Bi2CuSbS5 [Cmc2_1, orthorhombic] by DFT-r2SCAN → theoretical bandgap energy 0.8 eV